r²SCAN + T-matrix and Boltzmann transport run on rock-salt MgO, H_O, charge +1, no free-carrier scattering, 1e20 defects/cm³ (remark: this method missed its lab check on dopants that give free carriers; the defect's scattering is probably a little low) finished: lattice thermal conductivity κ_L at 300 K for a boundary mean free path of 20 nm = 18.1 W/(m K), lattice thermal conductivity κ_L at 300 K for a boundary mean free path of 100 nm = 29.4 W/(m K), lattice thermal conductivity κ_L at 300 K for a boundary mean free path of 1000 nm = 40.1 W/(m K)
transition-state theory on rev-vdW-DF2//r²SCAN+rVV10 run on dried amorphous SiO2, with strained, exposed Si and 1.4 free OH per nm², reaction [C4H9S]* + MoCl5 → Cl* + [C4H9S]MoCl4 at a full inhibitor layer of butanethiol (bound by BuSH → C4H9S* + H*; 0.7 per nm²), 1.45 nm² cell, gas at 10 Pa (remark: not checked against measurements; an unconfirmed saddle; one patch of a glass that a learned potential made; the slab has a lower form; with estimated vibrations) finished: Arrhenius activation energy at 400 °C, relative to the adsorbed state = 0.86 eV, log k (base 10, k in s⁻¹) for the surface reaction from the adsorbed state at 400 °C = 6.8, log10 of the backward rate constant (s⁻¹) at 400 °C = 5.3, log10 of the reaction probability at 400 °C = -6.8
r²SCAN+rVV10 run on Mo(NtBu)2(NMe2)2 adsorbed on Si(100)-(2×1), with one Cl on each dimer atom, coverage 0.42 per nm², intact (remark: the gap nearly closes, so it's sensitive to the cell and method) finished: net Bader charge of the adsorbate = 0.02 e, ΔE_vac on adsorption = -0.08 eV
r²SCAN run on monoclinic HfO2, H_i-Nb_Hf complex, charge 0, C1 symmetry, local vibrational mode: the 3rd highest of 3 finished: fractional contribution of the defect's hydrogen atom to the kinetic energy of the mode = 0.91
r²SCAN with semicore states run on amorphous-phase InGaZnO4, Ga atom (bonded to 4 O at 1.83 to 1.90 Å), defect-free, quenched sample 4 (remark: such values missed their lab check; a learned potential made the glass; the sign means little, as η is near 1) finished: ⁷¹Ga quadrupole coupling constant (C_Q) = -16.3 MHz
rev-vdW-DF2 run on (CH3)3CNH2(ads) → (CH3)3CNH(ads) + H(ads) on Si-terminated Mo5Si3(110) (remark: this method missed its lab check) finished: E_TS − E_IS, with the adsorbed reactant as initial state = 0.74 eV, energy of the activated complex relative to the reactant in the gas phase = -0.30 eV
GGA-PBEsol run on single Rh adatom at an W-substituted A-type step of Rh(111), with every second edge atom replaced by W (remark: the same calculation in r2SCAN+rVV10 missed its lab check on barriers; the added element's arrangement is assumed) finished: upper-terrace diffusion barrier (hopping) = 0.272 eV, barrier to adatom hopping along the ascending step edge, on the lower terrace side = 1.163 eV, energy barrier for an adatom at the upper step edge to hop down to the lower terrace = 0.465 eV, Schwoebel barrier for hopping over the step edge (descent saddle less terrace saddle) = -0.610 eV, step-descent barrier by exchange, from the upper step edge = 0.438 eV, additional step-edge barrier for exchange descent, taken as descent saddle energy minus terrace saddle energy = -0.637 eV
ωB97M-V//r²SCAN+rVV10 run on (010) YF3 surface, reaction Y* + 3 F* → Y vacancy + YF3(g) at a top Y atom (originally bonded to 8 F), 1.66 nm² cell (remark: not checked against measurements) finished: E_des of the etch product = 6.66 eV